DFT results

DFT (r2SCAN) run on amorphous In-Zn oxide (In:Zn = 5:1), nearest metal to an H on metal at an O vacancy holding one H (charge +1) (remark: such values missed their lab check; a learned potential made the glass; some sites include a lasting rearrangement of the glass) finished: mean abs(C_Q) of ⁶⁷Zn for 7 sites with Zn as that atom = 16.1 MHz, smallest absolute ⁶⁷Zn quadrupole coupling constant C_Q among 7 sites occupied by Zn = 12.6 MHz, unsigned ⁶⁷Zn QCC (C_Q), max. over 7 Zn sites = 20.6 MHz, 1σ scatter of absolute ⁶⁷Zn C_Q values over 7 sites occupied by Zn = 3.7 MHz
LAK on r²SCAN geometries run on amorphous In-Ga-Zn-O (In:Ga:Zn = 3:2:1), nearest metal to an H on metal at interstitial H (charge -1) (remark: such values missed their lab check; a learned potential made the glass; some sites include a lasting rearrangement of the glass; most sites probably have a lower form) finished: mean abs(C_Q) of ⁶⁷Zn for 7 sites with Zn as that atom = 15.7 MHz, smallest absolute ⁶⁷Zn quadrupole coupling constant C_Q among 7 sites occupied by Zn = 6.2 MHz, unsigned ⁶⁷Zn QCC (C_Q), max. over 7 Zn sites = 25.8 MHz, 1σ scatter of absolute ⁶⁷Zn C_Q values over 7 sites occupied by Zn = 7.8 MHz, average magnitude of C_Q(⁷¹Ga) over 9 such Ga sites = 21.2 MHz, minimum absolute ⁷¹Ga quadrupolar coupling constant C_Q among 9 sites where that atom is Ga = 11.9 MHz
HSE06 on r²SCAN geometries run on amorphous In-Ga-Zn-O (In:Ga:Zn = 5:1:6), metal with a share of the trapped electrons at an O vacancy holding one H (charge -1; with two electrons trapped on metals) (remark: such values missed their lab check; a learned potential made the glass; most sites may ionize in a larger cell; most sites are probably less stable than at charge +1) finished: mean abs(C_Q) of ⁶⁷Zn for 11 sites with Zn as that atom = 18.7 MHz, smallest absolute ⁶⁷Zn quadrupole coupling constant C_Q among 11 sites occupied by Zn = 7.8 MHz, unsigned ⁶⁷Zn QCC (C_Q), max. over 11 Zn sites = 34.6 MHz, 1σ scatter of absolute ⁶⁷Zn C_Q values over 11 sites occupied by Zn = 9.1 MHz, average magnitude of C_Q(⁷¹Ga) over 5 such Ga sites = 28.0 MHz, minimum absolute ⁷¹Ga quadrupolar coupling constant C_Q among 5 sites where that atom is Ga = 11.7 MHz
LAK on r²SCAN geometries run on a-InZnO (In:Zn = 1:1), metal atom (of those within 4 Å) whose 1s level changes most at an O vacancy (charge +2) (remark: such values missed their lab check; a learned potential made the glass; some sites include a lasting rearrangement of the glass) finished: mean abs(C_Q) of ⁶⁷Zn for 17 sites with Zn as that atom = 40.0 MHz, smallest absolute ⁶⁷Zn quadrupole coupling constant C_Q among 17 sites occupied by Zn = 10.3 MHz, unsigned ⁶⁷Zn QCC (C_Q), max. over 17 Zn sites = 56.0 MHz, 1σ scatter of absolute ⁶⁷Zn C_Q values over 17 sites occupied by Zn = 15.9 MHz, average of abs(C_Q) for zinc-67 over the 7 sites where it is bound to 3 O = 54.2 MHz, average of abs(C_Q) for zinc-67 over the 10 sites where it is bound to 4 O = 30.0 MHz
DFT (r2SCAN) run on amorphous In-Ga-Zn-O (In:Ga:Zn = 1:1:2), metal atom (of those within 4 Å) whose 1s level changes most at interstitial H (charge +1) (remark: such values missed their lab check; a learned potential made the glass; some sites include a lasting rearrangement of the glass) finished: mean abs(C_Q) of ⁶⁷Zn for 17 sites with Zn as that atom = 23.0 MHz, smallest absolute ⁶⁷Zn quadrupole coupling constant C_Q among 17 sites occupied by Zn = 12.6 MHz, unsigned ⁶⁷Zn QCC (C_Q), max. over 17 Zn sites = 50.0 MHz, 1σ scatter of absolute ⁶⁷Zn C_Q values over 17 sites occupied by Zn = 9.2 MHz, average magnitude of C_Q(⁷¹Ga) over 11 such Ga sites = 17.1 MHz, minimum absolute ⁷¹Ga quadrupolar coupling constant C_Q among 11 sites where that atom is Ga = 6.9 MHz
HSE06 on r²SCAN geometries run on amorphous In-Ga-Zn-O (In:Ga:Zn = 3:1:1), nearest metal to an H on metal at an O vacancy holding two H (charge 0) (remark: such values missed their lab check; a learned potential made the glass; some sites aren't minima in HSE06; some sites include a lasting rearrangement of the glass) finished: mean abs(C_Q) of ⁶⁷Zn for 7 sites with Zn as that atom = 16.4 MHz, smallest absolute ⁶⁷Zn quadrupole coupling constant C_Q among 7 sites occupied by Zn = 9.8 MHz, unsigned ⁶⁷Zn QCC (C_Q), max. over 7 Zn sites = 21.8 MHz, 1σ scatter of absolute ⁶⁷Zn C_Q values over 7 sites occupied by Zn = 4.8 MHz
DFT (r2SCAN) run on amorphous In-Ga-Zn-O (In:Ga:Zn = 4:1:1), nearest metal to an H on metal at interstitial H (charge -1) (remark: such values missed their lab check; a learned potential made the glass; some sites include a lasting rearrangement of the glass; most sites probably have a lower form) finished: mean abs(C_Q) of ⁶⁷Zn for 10 sites with Zn as that atom = 24.9 MHz, smallest absolute ⁶⁷Zn quadrupole coupling constant C_Q among 10 sites occupied by Zn = 17.9 MHz, unsigned ⁶⁷Zn QCC (C_Q), max. over 10 Zn sites = 38.9 MHz, 1σ scatter of absolute ⁶⁷Zn C_Q values over 10 sites occupied by Zn = 7.0 MHz, site-averaged ⁶⁷Zn quadrupolar coupling magnitude abs(C_Q) over 7 sites bonded to 3 O and 1 H = 25.8 MHz, site-averaged ⁶⁷Zn quadrupolar coupling magnitude abs(C_Q) over 3 sites bonded to 4 O and 1 H = 22.9 MHz